[PBE0] tetragonal lutetium zinc hafnium fluoride LuZn3Hf3F21 (space group P42_12): static k value = 6.6
[r2SCANh] MgAl2GeAs4 (space group I-4): static k value = 10.9
[r2SCAN meta-GGA] AlBO3 (space group P-62c): static k value = 7.3
[r2SCAN+U] monoclinic copper magnesium titanium oxide Cu2MgTiO4 (space group P2/m): static k value = 20.3
[r2SCANh] monoclinic sodium silver gold selenide Na3AgAu2Se3 (space group P2_1/m): static k value = 7.3
[r2SCAN+U, with HSE06's ε∞] MnV2O6 (space group Pbcn): static k value = 24.5
[r2SCAN meta-GGA] monoclinic Cd2Si2As3P (space group C2): static k value = 13.4
[r2SCANh] Ga2Al3P3Se3 (space group Pmc21): static k value = 9.1
[r2SCAN meta-GGA] Ba3AlO4F (space group I4/mcm): static k value = 21.6
[HSE06 hybrid DFT] tetragonal CuB3P2S2 (space group P-4m2): static k value = 8.1
[r2SCAN+U, with HSE06's ε∞] Na10Cu5Ti4GeO20 (space group C2/m): static k value = 26.5
[r2SCAN meta-GGA] trigonal sodium lithium zinc sulfide NaLi5Zn3S6 (space group P31m): static k value = 10.1